First-principles data

When a Mn atom occupying a Ru lattice site (Mn_Ru) in tetragonal Sn4ZnRu (I4/mcm, no. 140) (1 in every 4 substituted) is calculated with BEEF-vdW (remark: doubtful: it includes the strain energy of another functional's geometry), the substitution energy is 0.94 eV.
When a Sn atom occupying a Ga lattice site (Sn_Ga) (site 4 of 4) in triclinic Al3Ga7 (P-1, no. 2) (1 in every 28 substituted) is calculated with LDA (remark: doubtful: it includes the strain energy of another functional's geometry), the substitution energy is 0.16 eV.
We ran PBEsol+D3(BJ) on a Si atom occupying a P lattice site (Si_P) (site 3 of 4) in monoclinic In4P2AsSb (Cm, no. 8) (1 in every 8 substituted) (remark: doubtful: it includes the strain energy of another functional's geometry) and found that its substitution energy is 1.31 eV.
When a Se atom occupying an I lattice site (Se_I) in trigonal VZrI6 (P-31m, no. 162) (1 in every 18 substituted) is calculated with r²SCAN+D3(BJ) (remark: not the ground state), the substitution energy is 0.94 eV.
We ran LDA on a Hf atom occupying a Zn lattice site (Hf_Zn) in stannite ZnCu2GeTe4 (1 in every 4 substituted) (remark: doubtful: it includes the strain energy of another functional's geometry) and found that its substitution energy is 0.50 eV.
We ran PBEsol on Sn substituting for Ge (next to 3 S) in Ge5SSe3Te (R3m) (1 in 20) and found that its substitution energy is -0.39 eV.
When a substitutional Sn dopant (Sn_Te) in trigonal tellurium (P3_121, no. 152) (1 in every 27 substituted) is calculated with PBEsol (remark: doubtful), the substitution energy is -0.25 eV.
When a Sb atom occupying a Si lattice site (Sb_Si) in hexagonal Ga5Ba5Si (P-6m2, no. 187) (1 in every 4 substituted) is calculated with PET-MAD-S 1.6 (machine-learned potential), the substitution energy is -2.33 eV.